Computed values

Task: estimate the HSE06 result for an added N atom (bonded to 1 N at 1.08 Å and 1 Al at 2.05 Å with an angle of 171°; 0.4 Å into the amorphous Al2O3 from the interface) at an O vacancy with 2 N in place of 2 O beside it (charge +6; 0.1 Å into the amorphous Al2O3 from the interface) in a stack of Al2O3 on InGaZnO4 (both amorphous) (remark: one small model of the interface; includes a wider rearrangement of the stack; an unsure alignment; atoms move off their sites).
Answer: IAO partial charge on N in the ground state 0.09 e

Q: What does HSE06 give for an N atom (bonded to 1 Al at 1.91 Å and 3 Ga at 1.94 to 1.96 Å; 3.2 Å from the defect's centre; 4.1 Å into the Al0.25Ga0.75N from the interface at the N face (000-1) of GaN) at an N vacancy (charge +1; 4.1 Å into the Al0.25Ga0.75N from the interface at the N face (000-1) of GaN) in a stack of epitaxial Al0.25Ga0.75N constrained to the in-plane lattice of its GaN(0001) substrate (remark: one small model of the interface; the alloy is an ordered stand-in)?
A: The IAO partial charge on N in the ground state is -0.90 e.

Q: What does HSE06 give for an N atom (bonded to 4 Ga at 1.88 to 2.01 Å; 3.3 Å from the defect's centre; 3.4 Å into the GaN from the interface) at an N vacancy (charge +3; 4.4 Å into the GaN from the interface) in a stack of SiO2 on (1-100) GaN (remark: one small model of the interface)?
A: The IAO partial charge on N in the ground state is -0.84 e.

Task: estimate the HSE06 result for an N atom (bonded to 1 N at 1.52 Å, 2 Si at 1.90 to 1.92 Å and 1 Ga at 2.14 Å; 0.0 Å from the defect's centre; 1.4 Å into the amorphous Si3N4 from the interface at the Ga face (0001) of GaN) at an N dangling bond (backed by two Si and one Ga) (charge +1; 1.4 Å into the amorphous Si3N4 from the interface at the Ga face (0001) of GaN) in a stack of Si3N4 on the polar faces of GaN (remark: one small model of the interface).
Answer: IAO partial charge on N in the ground state -0.63 e